Calculated properties

According to r2SCAN+rVV10 with HSE06 band edges, Ni(001) on MgGa2O4(001) (spinel structure) has a Schottky barrier to the conduction band of 1.55 eV.

At the r2SCAN+rVV10 with HSE06 band edges level, C2/m AlNbO4(20-1) on P3221 SiO2(10-10) shows a barrier height for holes going from AlNbO4 to SiO2 of 1.85 eV and a barrier height for electrons going from SiO2 to AlNbO4 of -0.899 eV.

At the r2SCAN+rVV10 with HSE06 band edges level, the Fm-3m LiF(100)/Pna21 ZnCl2(010) interface shows a barrier height for holes going from LiF to ZnCl2 of -2.17 eV and a barrier height for electrons going from ZnCl2 to LiF of 4.11 eV.

At the r2SCAN+rVV10 level, Bi2Te3 monolayer contacted by VS2 shows a rigid work of separation of 0.285 J m⁻², an out-of-plane spacing between the 2D layer and the electrode of 3.33 Å, a WF of the contact of 5.64 eV and a vacuum level shift on adding the 2D layer of -0.386 eV.

At the r2SCAN+rVV10 level, Pnma CaSnO3(100) on a F-43m SiC(110) substrate shows a W_sep of 3.60 J m⁻², a minimum distance across the interface d_min of 1.66 Å and an interfacial dipole of -0.796 eV.

At the r2SCAN+rVV10 with HSE06 band edges level, the F-43m CdS(110)/P-4m2 InGaAs2(100) [zincblende (110)] interface shows a barrier height for holes going from CdS to InGaAs2 of -1.42 eV and a barrier height for electrons going from InGaAs2 to CdS of 0.127 eV.

At the r2SCAN+rVV10 with HSE06 band edges level, the Pbca PdS2(001)/Ibam Na3AgO2(001) interface shows a barrier height for holes going from PdS2 to Na3AgO2 of -0.340 eV and a barrier height for electrons going from Na3AgO2 to PdS2 of -1.73 eV.

At the r2SCAN+rVV10 with HSE06 band edges level, the Fm-3m CaTe(100)/Fm-3m SrSe(100) interface shows a barrier height for holes going from CaTe to SrSe of 1.24 eV and a barrier height for electrons going from SrSe to CaTe of 0.325 eV.

At the r2SCAN+rVV10 level, monolayer GeS on HfN(100) (remark: the sheet didn't stay whole) shows a rigid work of separation of 1.97 J m⁻², an out-of-plane spacing between the 2D layer and the electrode of 2.79 Å, a WF of the contact of 2.28 eV and a vacuum level shift on adding the 2D layer of 1.61 eV.

At the r2SCAN level, Sc in Al at 600 K shows a volume increase per atom of solute in solid solution of 8.39 Å3.

At the r2SCAN+rVV10 with HSE06 band edges level, the P42/mnm CoF2(110)/P63/mmc InGaO3(10-12) interface shows a barrier height for holes going from CoF2 to InGaO3 of 1.25 eV and a barrier height for electrons going from InGaO3 to CoF2 of 2.92 eV.

At the r2SCAN+rVV10 level, P63/mmc TaS2(0001) on Pm-3m YMg(100) shows a W_sep of 2.91 J m⁻², a minimum distance across the interface d_min of 2.53 Å and a work function of TaS2 minus that of YMg of 3.10 eV.

According to r2SCAN with HSE06 band edges, AlAs(001) with a Cu overlayer (remark: this method failed a lab check: a barrier's change between two contacts on one III–V crystal; this method failed a lab check: a barrier's change between two nitrides or other such compounds on Si or Ge) has a Schottky barrier to the conduction band of 0.957 eV and a Schottky barrier to the valence band of 1.04 eV.

At the r2SCAN level, the ErIr3B2(30-31) surface in No. 191 shows a surface energy of 2.13 J m⁻².

At the r2SCAN level, AlTaO4 in No. 60 shows a reaction exothermicity with solid nickel of 0.00 eV per Ni atom and a first-step nickel uptake by weight of starting material of 0.0 %.

According to r2SCAN+rVV10, P63/mmc InSe(0001) on a P63/mmc MoS2(0001) substrate has a W_sep of 0.244 J m⁻², a minimum distance across the interface d_min of 3.47 Å and an interfacial dipole of 0.0311 eV.

According to r2SCAN+rVV10 with HSE06 band edges, the 2D heterostructure PtSeTe/MoSSe has a barrier height for electrons going from MoSSe to PtSeTe of -0.0955 eV.

According to r2SCAN+rVV10, the Ca(111)/SrF2(111) interface has a vertical distance across the interface of 2.29 Å.

At the r2SCAN+rVV10 level, P-3m1 Co2AlSi2(11-20) on a Fm-3m CaO(100) substrate shows a minimum distance across the interface d_min of 1.83 Å and an interfacial dipole of 2.36 eV.

At the r2SCAN+rVV10 level, R-3m Sb2Te3(0001) on a Cm ScAl3N4(010) [wurtzite (11-20)] substrate shows a W_sep of 0.469 J m⁻², a minimum distance across the interface d_min of 2.93 Å and an interfacial dipole of 0.0551 eV.

According to r2SCAN+rVV10, the 2D heterostructure PtSeS/MoSTe (remark: unreliable, as it has next to no gap) has an interlayer binding energy of 16.6 meV/Å^2, a d_interlayer of 3.61 Å and an interfacial dipole of 0.431 eV.

At the r2SCAN+rVV10 level, Fm-3m Al(111) on a P-31m Ta2N(0001) substrate, coincidence cell 4 shows a W_sep of 4.29 J m⁻², a minimum distance across the interface d_min of 2.65 Å and a work function of Al minus that of Ta2N of -0.700 eV.

At the r2SCAN+rVV10 with HSE06 band edges level, the Fm-3m NaCl(100)/P21/m ZrS3(001) interface shows a barrier height for holes going from NaCl to ZrS3 of -0.959 eV and a barrier height for electrons going from ZrS3 to NaCl of 3.76 eV.

According to r2SCAN+rVV10, P-3m1 SiTe2(10-10) on Fm-3m LiH(100) has a minimum distance across the interface d_min of 3.18 Å and an interfacial dipole of 0.108 eV.

According to r2SCAN+rVV10, R-3 NaBiO3(0001) on P42/mnm SnO2(101) has a W_sep of 0.498 J m⁻², a minimum distance across the interface d_min of 2.26 Å and an interfacial dipole of -1.16 eV.

According to r2SCAN+rVV10 with HSE06 band edges, the Fm-3m SrF2(111)/F-43m BAs(111)B interface, coincidence cell 2 has a barrier height for holes going from SrF2 to BAs of -4.24 eV and a barrier height for electrons going from BAs to SrF2 of 3.08 eV.

At the r2SCAN+rVV10 level, P21/c Pt5Se4(001) on Fm-3m VH2(110) shows a W_sep of 1.76 J m⁻², a minimum distance across the interface d_min of 2.12 Å and a work function of Pt5Se4 minus that of VH2 of 1.61 eV.

According to r2SCAN, W3ReC4 in No. 187 (partner: Ni(001)) has a r2SCAN work of adhesion to Ni(001) of 4.71 J m⁻².

At the r2SCAN+rVV10 level, P3121 BeF2(10-11) on a P42/mnm CoF2(100) substrate shows a W_sep of 0.932 J m⁻², a minimum distance across the interface d_min of 1.53 Å and an interfacial dipole of 1.10 eV.

At the r2SCAN+rVV10 with HSE06 band edges level, the Fm-3m ZrO2(111)/P42/mnm MgF2(100) interface shows a barrier height for holes going from ZrO2 to MgF2 of 3.13 eV and a barrier height for electrons going from MgF2 to ZrO2 of -1.50 eV.

At the r2SCAN level, the interface between Re and a-Al2O3 (remark: a learned potential made the glass) shows a metal work function after separation from the dielectric of 4.48 eV and an unrelaxed work of adhesion of 2.31 J m⁻².

According to r2SCAN+rVV10, Cmc21 Bi2SiO5(100) on a C2/c Y2MoO6(100) substrate has a W_sep of 1.98 J m⁻², a minimum distance across the interface d_min of 2.13 Å and an interfacial dipole of 0.784 eV.